Ge0.625Rh0.375Se (space group No. 62), disordered solid solution by r²SCAN+rVV10 (remark: The cell didn't keep the structure that is given, since its atoms moved up to 0.9 Å from their sites, so its values are those of a distorted form) → mean lengths of the given structures bonds (Ge–Ge) 3.05 Å, mean lengths of the given structures bonds (Ge–Rh) 2.46 Å, mean lengths of the given structures bonds (Ge–Se) 2.69 Å, mean lengths of the given structures bonds (Rh–Rh) 2.96 Å, mean lengths of the given structures bonds (Rh–Se) 2.49 Å
Nb2AgSe4S2 (space group No. 12) by r²SCAN+rVV10 → volume 22 Å³ per atom